3R-MoS2 (R3m), +1% uniaxial strain along [0001] by r2SCAN+rVV10 => computed minimum direct band gap 1.809 eV
ScCuO2 (P-421m) by MACE-MPA-0 (machine-learned potential) (remark: without LO-TO splitting) => highest-frequency Γ mode without LO–TO splitting 507 1/cm